Task: estimate the SCAN result for yttrium monoxide in F-43m.
Answer: density of states within about 0.2 eV of the Fermi energy 0.738 states/eV per atom and Fermi velocity averaged over the Fermi surface 4.003 10⁵ m/s